DFT results

formula & symmetry & theory & result \\
\hline
La₃NbO₇ & C222₁, No. 20 & DFT (r2SCAN) & me* along c 0.73 m₀; electron effective mass along the b axis 2.0 m₀; effective electron mass in the a direction 3.9 m₀ \\
SrCoN3 & C2/m & DFT (r2SCAN) & effective mass of electrons at an angle of 7° to the crystallographic a axis 3.2 m₀; electron effective mass along the b axis 8.5 m₀; me* at 7° from the ab-plane normal 24 m₀ \\